Crystal  System  Theory  Remark  Fermi-referenced Mo 3d5/2 XPS binding energy calibrated to a single measured peak [eV]  Mo 3d5/2 core-level shift with respect to the substrate line [eV]
Mo(110)-(2×1) with 0.5 ML of O in threefold hollow sites  surface Mo atom (bonded to O and 10 Mo, and to O of the adsorbate; 1.1 Å below the adsorbate-free surface's top heavy atom) beside intact adsorbed BuOH, surface coverage 0.89 nm⁻²  RPBE ΔSCF on r2SCAN+rVV10 geometries  its lab check passed, but had no case like this  228.14  0.25